First-principles data

According to LDA, Ge5C (P3m1, No. 156) has a mean density of states in a window of roughly ±0.2 eV centred on EF of 0.095 states/eV per atom. According to PET-OMAD-S (machine-learned potential), In2Al5As5Sb2 (R3m, No. 160) has a shear modulus (VRH average) of 24.68 GPa and a Young's modulus (Voigt–Reuss–Hill average) of 64.64 GPa. At the HSE06@PBE level, a two-dimensional crystal of Zn3Pb2SiCl18 shows a CBM depth below vacuum of 5.98 eV. At the LDA level, a two-dimensional crystal of ZrPbPBr shows a work function of 4.46 eV. According to PET-OMat-S (machine-learned potential), HfZr2VN4 (Pmm2, No. 25) (+2.4% strain applied along the [010] axis) has a cell volume per atom of 11.5 Å^3/atom. At the GGA-PBEsol level, Zn2SSe (P3m1) shows a cell volume per atom of 20.8 Å^3/atom. At the HSE level, a two-dimensional crystal of SrSiCS shows a calculated electronic band gap of 0.00 eV. At the GGA-PBE level, cubic gallium phosphide shows a B0 of 77 GPa. As measured, it has a bulk modulus of 89.3 GPa. At the GGA-PBEsol level, HfZr3 (P63/mmc) (+0.8% biaxial strain in the (0001) plane) shows a cell volume per atom of 22.5 Å^3/atom. According to GGA-PBEsol, La2O2Te (I4/mmm) (remark: without LO-TO splitting) has a highest optical phonon frequency at Γ of 420 cm⁻¹. According to MACE-MPA-0 (machine-learned potential), Ba2TiSnO6 (P4/mmm, No. 123) has a cell volume per atom of 13.8 Å^3/atom. At the RPBE level, cubic ZrO2 (Fm-3m) (at 6 GPa) shows an electron band mass of 0.78 m_e. At the GGA-PBE level, B2 NiAl (Pm-3m) (-3% biaxial strain in the (110) plane, other dimensions held) shows a mean nearest-neighbour distance of 2.431 Å, a shortest Al–neighbor distance in the first coordination shell of 2.431 Å and a maximum distance from Al to its first-shell neighbors of 2.481 Å. According to B3LYP, ZrSi3O8 (Cmmm, No. 65) has a calculated electronic band gap of 5.12 eV. According to GGA-PBE, ScCrH2 (Pmmm, No. 47) (remark: doubtful: it includes the strain energy of another functional's geometry) has an E_form of -0.10 eV per atom. At the GGA-PBEsol level, CdZn6Se3Te4 (R3m) shows a cell volume per atom of 26.3 Å^3/atom.